Simulation summary

anti-NiAs-type NbN was studied in DFT (r2SCAN), where its intrinsic resistivity at 300 K equals 18.0 μΩ·cm. Measurements on NbN (δ, cubic, B1 (rock-salt), Fm-3m) find a resistivity of 60 μΩ cm. CB electrons in GaAgSeS [I2<sub>1</sub>2<sub>1</sub>2<sub>1</sub>, #24] was studied in r2SCAN with spin–orbit coupling, where its maximum power factor divided by relaxation time at 300 K equals 1.5 ×10¹⁰ W/(m K² s), its maximum power factor divided by relaxation time at 600 K equals 4.1 ×10¹⁰ W/(m K² s) and its maximum power factor divided by relaxation time at 900 K equals 7.3 ×10¹⁰ W/(m K² s). Within r2SCAN+rVV10, WO2F2 [Cmcm] is found to have a phonon cut-off frequency ν<sub>max</sub> of 1076 cm⁻¹, a highest longitudinal-optic mode frequency at the Brillouin zone centre of 1005 cm⁻¹, an average phonon frequency ⟨ω⟩ of 380 cm⁻¹, a Θ<sub>D</sub> from the first moment of the phonon DOS of 730 K, a maximum phonon gap width Δω<sub>max</sub> of 199 cm⁻¹ and a zero-point energy of 70.7 meV per atom. YbPo [Fm-3m, #225] was studied in r2SCAN with spin–orbit coupling (remark: The undoped crystal's own electrons and holes change the coefficient by 10 μV/K or more up to 10²¹ per cm³ at 300 K, up to 10²¹ at 600 K and up to 10²¹ at 900 K, and the second set's often at heavier doping and lower temperature too. Those values, of which some even have their sign reversed, hang on the overlap, and on giving electrons and holes the same relaxation time. r2SCAN can close a real gap. HSE06 gives these bands a gap of 0.45 eV; The holes are so heavy that they may hop rather than move in bands, which the calculation assumes), where its S<sub>undoped</sub>(300 K) equals -72 uV/K, its S<sub>undoped</sub>(600 K) equals -76 uV/K and its S<sub>undoped</sub>(900 K) equals -78 uV/K.